Computed values

Calculations on MoCd₄ (#229) (in the unit cell of MoIn₄) with TM yield an electronic DOS in a window of about ±0.2 eV centered on the Fermi energy of 0.734 states/eV per atom, a spin polarization near E_F of -40.71 % and a maximum spin magnetic moment on a single atom of 1.639 Bohr magnetons.
With AM05, we obtain for LaCu₂Zn₂ (#139) (+3% biaxial strain in (110), no Poisson relaxation) an electronic DOS in a window of about ±0.2 eV centered on the Fermi energy of 0.664 states/eV per atom, a strain energy per atom of 16.13 meV/atom and an average in-plane normal stress (+ tensile, − compressive) of 4.531 GPa.
With rev-vdW-DF2, we obtain for HfNbMo2C4 (Pmm2) an electronic DOS in a window of about ±0.2 eV centered on the Fermi energy of 0.448 states/eV per atom.
With DFT (LDA), we obtain for Ag₃TiAl₄ (#123) (in the unit cell of Ag₃CoAl₄) an electronic DOS in a window of about ±0.2 eV centered on the Fermi energy of 0.325 states/eV per atom.